Simulation summary

| Compound | Space group | Theory | Transverse speed of sound in a polycrystal [km/s] | Elastic Debye temperature [K] |
|---|---|---|---|---|
| orthorhombic Ti3Co2PtGeSi2 | Amm2 | PET-OMat-S (machine-learned potential) | 3.259 | 449.7 |